Within rev-vdW-DF2, Mo3N2 [C2/m, monoclinic] is found to have a formation enthalpy of -0.45 eV/atom.

rhombohedral CdUO4 was studied in DFT (r2SCAN), where its formation enthalpy equals -2.64 eV/atom.

Ti5Sn2 [R-3m, rhombohedral] (no spin) was studied in DFT (r2SCAN), where its formation enthalpy equals -0.27 eV/atom.

Pd6Ag3Te [P2/m, monoclinic] was studied in DFT (r2SCAN), where its formation enthalpy equals -0.12 eV/atom.

In the lab, K3As (P63/mmc) shows a formation enthalpy of -186.2 kJ/mol (298 K). Within r2SCAN+rVV10, K3As [P63cm, hexagonal] is found to have a formation enthalpy of -0.47 eV/atom.

Within DFT (r2SCAN), NiRhSn4 [I422] is found to have a formation enthalpy of -0.20 eV/atom.

Within DFT (r2SCAN), LaAu2Al3 [P6/mmm, hexagonal] is found to have a formation enthalpy of -0.71 eV/atom.

Within DFT (r2SCAN), La4O4Se2S [Amm2, orthorhombic] is found to have a formation enthalpy of -3.13 eV/atom.

Within DFT (r2SCAN), Ba2BiIrO6 [R-3] is found to have a formation enthalpy of -1.91 eV/atom.

Ba3Sn2 [P43212] was studied in DFT (r2SCAN), where its formation enthalpy equals -0.80 eV/atom.

Sc6CAs2 [P21/c, monoclinic] was studied in DFT (r2SCAN), where its formation enthalpy equals -0.94 eV/atom.

GdIr2Si2 [P4/nmm, tetragonal] was studied in r2SCAN+rVV10, where its formation enthalpy equals -1.11 eV/atom.